First-principles data

When 2H-AlN is calculated with r2SCAN, averaged at 300 K, the avg. mh* is 1.02 mₑ.